Simulation summary

Q: What does DFT (PBEsol) give for the (110) tetragonal Nb2Rh3Zn surface (space group P4/mmm, tetragonal) (t_film = 8.1 Å)?
A: The surface formation energy is 2.44 J m-2.

Q: What does DFT (r2SCAN) give for the (11-20) hexagonal RuPt surface (space group P-6m2, hexagonal) (t_film = 6.9 Å)?
A: The surface formation energy is 2.46 J m-2.